First-principles data

At the harmonic transition-state theory on rev-vdW-DF2 level, CH2CHCCH(ads) → CH2CHCC(ads) + H(ads) on the Ru(10-15) surface (remark: this method missed its lab check on barriers) shows a log10 of the forward rate constant in s⁻¹ (200 °C) of 11.6, a log10 of the forward rate constant in s⁻¹ (300 °C) of 11.9, a log10 of the forward rate constant in s⁻¹ (400 °C) of 12.1, a log10 of the backward rate constant in s⁻¹ (300 °C, per site at unit coverages) of 7.0 and a log10 of the reaction probability per collision from the gas (300 °C) of 0.0.
According to harmonic transition-state theory on rev-vdW-DF2, the reaction of adsorbed Mo(CH2CHCH2) with adsorbed H to give adsorbed Mo and adsorbed CH3CHCH2 on the (110) surface of molybdenum (remark: this method missed its lab check on barriers) has a log10 of the forward rate constant in s⁻¹ (200 °C, per site at unit coverages) of 0.2, a log10 of the forward rate constant in s⁻¹ (300 °C, per site at unit coverages) of 2.6, a log10 of the forward rate constant in s⁻¹ (400 °C, per site at unit coverages) of 4.2 and a log10 of the backward rate constant in s⁻¹ (300 °C, per site at unit coverages) of 8.0.